LAK on r2SCAN geometries run on amorphous InGaZnO4 of low density (5.24 g/cm³), Ga atom (bonded to 5 O; 2.70 Å from the defect) at interstitial H (charge -1; as H on metal; nearest metals Zn at 1.6 Å, Zn at 1.7 Å, Ga at 2.7 Å, Zn at 3.1 Å and In at 3.1 Å) (remark: such values missed their lab check; a learned potential made the glass; usually not the lowest form at this charge) finished: quadrupole coupling C_Q of ⁷¹Ga = 7.0 MHz